Formula; Space group; Case; Theory; Remark; WF [eV]
SrAuGa2Sn (100) surface; Imm2; thickness t = 8.7 Å; DFT (PBEsol); -; 3.89
TiNb2Si6 (001) surface; C222; thickness t = 19.7 Å; hybrid DFT (HSE06); -; 4.01
CaAuAl (100) surface; P4/nmm; thickness t = 6.4 Å; MS-B86bl; -; 3.19
TiZn3 (0001) surface; P63/mmc; thickness t = 6.4 Å; vdW-DF-C09; -; 3.90
Hf2AlC MAX phase (11-20) surface; P63/mmc; thickness t = 8.1 Å; r2SCAN+SOC; -; 3.20
TiRh; -; (001)-oriented film, ≈8 Å thick, Rh → Ir substitution at the outermost Rh sites; vdW-DF3-opt1; -; 4.66
VSn2S6; R-3; two-dimensional (2D) nanosheet, 1L; optB86b-vdW; doubtful; 6.30
Nb2CuZn3 (10-10) surface; P63/mmc; thickness t = 13.0 Å; DFT (r2SCAN); -; 3.85